DFT results

| compound | space group | system | functional | remark | result |
|---|---|---|---|---|---|
| Ge at the Σ17 (530)[001] symmetric tilt boundary in bcc Mo | - | Γ = 1/0.87 atoms/nm² | r²SCAN | this method missed its lab check | E_seg at the most favorable segregation site, relative to a substitutional site in bulk Mo (negative if bound) -0.67 eV |
| Σ77 (8-23)[11-2] symmetric tilt grain boundary in fcc Ir | - | - | PBEsol + spin-orbit coupling + Landauer transport | the same calculation in r2SCAN missed its lab check; may not be converged | resistance-area product 0.472 fΩ m²; average electron reflection coefficient 47.9 %; ballistic Landauer conductance per unit area 1.013 ×10¹⁵ S/m² |
| Pt_2 adsorbed on pristine β-Mo2N(001) | - | most favorable adsorption geometry found, cluster unreacted with the surface | r2SCAN+rVV10 | this method missed its lab check; rests on an intact structure that is metastable against reacting with the surface; the slab's magnetism may be an artefact; the flat form may be barely stable, or a saddle | cluster binding energy per atom vs. separated adatoms on the surface (positive = bound) -0.74 eV; E_(N−1) + E1 − EN (adsorbed clusters and isolated adatom) -1.48 eV; energy per metal atom referenced to the bulk phase of the metal 0.72 eV; binding energy per atom relative to free atoms (positive = bound) 5.39 eV |
| Ti(NH3)Cl2 adsorbed on the N/Ti-terminated TiN(100) surface | - | - | RPBE//rev-vdW-DF2 | the same calculation in rev-vdW-DF2 missed its lab check | formation energy relative to Ti(s), HCl(g), NH3(g) and H2(g) -3.37 eV |
| gas-phase reaction Hf(OMe)4(OMe2) → Hf(OMe)4 + Me2O | - | - | PBE0-D3(BJ) | - | Hf-O bond distance to the departing ligand in the reactant complex 2.390 Å; total Wiberg-Mayer bond order to the leaving ligand 0.23; relaxed stretching force constant of the bond being broken 54 N/m; net Bader charge on the leaving group in the reactant 0.03 e; vertical electronic dissociation energy (unrelaxed fragments) 85 kJ mol⁻¹ |
| rock-salt GaN doped with 25 at.% Er (cation basis) | - | no applied stress, one SQS realization with cell contents Ga36Er12N48 | r2SCAN+rVV10 | - | mean Bader net atomic charge on gallium 1.66 e; mean Bader net atomic charge on erbium 1.97 e; mean Bader net atomic charge on nitrogen -1.73 e |
| diamond cubic Si | Fd-3m | vacancy of Si, charge +1, spin 1/2, about D2d symmetry, nucleus: Si with 3 Si at 2.34 to 2.40 Å, with the most spin, mean of 4 alike | HSE | the ground state is unsure; may not be the lowest state of this charge; not fully relaxed; not the lowest state that a search found; the isotropic part lacks core polarization | eigenvalue of A(²⁹Si) closest to zero -95.1 MHz; median-magnitude eigenvalue of A(²⁹Si) -97.1 MHz; ²⁹Si HF tensor principal value Aii (largest in magnitude) -147 MHz |
| substitutional I on the Se site in freestanding 2H-WSe2 monolayer | - | - | HSE | not checked against measurements | formation energy in the 0 charge state from solid I and solid Se 2.54 eV |
| aqueous acid–base equilibrium [MoO2(C4H5O6)(OH)(H2O)] ⇌ H⁺ + [MoO2(C4H4O6)(OH)(H2O)]⁻ | - | ligand, in any protonation state: L-tartrate | ωB97M-V/SMD//B3LYP-D4 with 12 explicit outer waters plus a DLPNO-CCSD(T) correction found without them | the same calculation in ωB97M-V/SMD missed its lab check; the method's mean absolute error on like measurements is 1.9 log units | acid dissociation constant (pKa) at 25 °C 5.2 |
| gaseous ScCl⁻ | - | doublet, anion of: scandium monochloride | ωB97X-D3(BJ) | - | zero-point energy 0.020 eV; ω_harm 320 cm⁻¹ |
| skutterudite LaOs4Sb12 | - | structure optimized with r2SCAN | PBEsol + Boltzmann transport with a constant mean free path | the same calculation in r2SCAN missed its lab check | apparent Hall density at T = 295 K based on the magnitude of the average RH 0.322 ×10²² cm⁻³; Hall mobility μH at 295 K per nanometer of mean free path 5.64 cm²/Vs |
| orthorhombic Pca2₁ ZrO2 | - | at zero stress | r²SCAN | not checked against measurements | bulk modulus (Voigt–Reuss–Hill average) 206 GPa; G_VRH 107 GPa |